DFT results

Q: What does r2SCAN give for the (120) surface of MgBe4Se5 (I-4)?
A: The specific surface energy is 0.51 J/m².